Q: What does DFT-r2SCAN give for Sn6Si3Ge (R3m) (at 1.5 GPa)?
A: The average volume per atom is 28.3 A^3/atom.